Computed values

According to DFT-HSE06, a neutral Se antisite on the As site in monoclinic FrAsSe₃ in No. 4 (30 atoms/cell) has a calculated gap between the highest occupied and lowest unoccupied levels of 0.988 eV, a total spin magnetic moment of the cell of 1 μB and a largest atomic spin magnetic moment of 0.232 μB. According to B1WC, orthorhombic Na₂NiVF₇ in No. 74 (remark: not the ground state) has a calculated gap between the highest occupied and lowest unoccupied levels of 2.631 eV and a largest atomic spin magnetic moment of 1.874 μB. At the DFT-HSE06 level, neutral interstitial O in monoclinic K₂CdN₁₂ in No. 12 (45 atoms/cell) shows a calculated gap between the highest occupied and lowest unoccupied levels of 2.018 eV, a total spin magnetic moment of the cell of 2 μB and a largest atomic spin magnetic moment of 0.633 μB. At the r2SCAN0 level, a neutral Ba interstitial in cubic barium stannate in No. 221 (40 atoms/cell) shows a calculated gap between the highest occupied and lowest unoccupied levels of 0.000 eV. At the DFT-HSE06 level, triclinic TiVO₄ in No. 2 shows a calculated gap between the highest occupied and lowest unoccupied levels of 2.710 eV and a largest atomic spin magnetic moment of 0.782 μB. According to revTPSS, orthorhombic InGa₂As₃ in No. 25 has a calculated gap between the highest occupied and lowest unoccupied levels of 0.164 eV. At the DFT-HSE06 level, neutral interstitial H in α-K₃NiO₂ (24 atoms/cell) shows a calculated gap between the highest occupied and lowest unoccupied levels of 2.586 eV, a total spin magnetic moment of the cell of 5 μB and a largest atomic spin magnetic moment of 1.403 μB. At the PBE0 level, a Fe atom occupying a Ti lattice site in 1T-titanium disulfide in No. 164 (doped with 25% iron) (remark: doubtful: the run may have ended in a false, metastable or unconverged electronic or spin state) shows a calculated gap between the highest occupied and lowest unoccupied levels of 0.000 eV, a total spin magnetic moment of the cell of 2 μB and a largest atomic spin magnetic moment of 2.683 μB.